Simulation summary

DSH run on Li5PS (P4/mmm) finished: theoretical minimum direct band gap = 3.400 eV
PBEsol run on Ag2VPO6 (C2/m), under biaxial strain of -1% in the (010) plane finished: lowest Γ-point phonon frequency excluding acoustic modes (imaginary reported as negative) = 14.10 cm^-1, orientationally averaged electronic relative permittivity εr,∞ = 5.456, n_avg (long-wavelength limit, mean over directions) = 2.336
HSE06 run on KGaSiS4 (I-4) finished: theoretical minimum direct band gap = 4.448 eV, harmonic average of the effective mass of holes over crystal directions = 1.788 m_e, Voigt–Reuss–Hill shear modulus = 15.38 GPa, Young's modulus (Voigt–Reuss–Hill average) = 38.83 GPa, elastic stiffness coefficient c11 = 58.67 GPa, elastic stiffness coefficient c12 = 15.23 GPa
PBEsol run on V5Si (R-3m), constrained to the Ti5Si lattice (remark: doubtful: a control may not isolate what it is meant to, or may not be quite as described; without LO-TO splitting) finished: maximum zone-center phonon frequency (no LO-TO splitting) = 379 cm^-1
PET-MAD-S 1.6 (machine-learned potential) run on Ag2RaSiS4 (I-42m) (remark: without LO-TO splitting) finished: maximum zone-center phonon frequency (no LO-TO splitting) = 485 cm^-1
TASK run on Cu2HgSiS4 (I-42m) finished: harmonic average of the effective mass of holes over crystal directions = 0.663 m_e
vdW-DF run on TiInSeS (R3m) finished: mean density of states in a window of roughly ±0.2 eV centred on EF = 0.584 states/eV per atom, average electron speed at the Fermi level = 3.772 10⁵ m/s
HSE06+D3 run on gold monosulfide (C2/m), under biaxial strain of -0.75% in the (100) plane finished: cell parameter a = 8.484 Å, unit-cell edge length b = 3.474 Å, lattice constant c = 6.259 Å, ρ = 8.451 g/cm3, ⟨dNN⟩ = 2.306 Å, shortest Au nearest-neighbour distance = 2.292 Å